free-standing (-111) slab of monoclinic (P21/c) HfO$_2$ with 6 cation layers, bare, doped with 1 Be for Hf and 1 O vacancy per 44 Å² cell, dopants in the middle layers / r²SCAN on r²SCAN+rVV10 geometries (remark: not checked against measurements) / solution energy (taking up wurtzite BeO and giving off monoclinic HfO2) 3.172 eV per Be / magnitude of the change on doping in the vacuum-level step 0.39 eV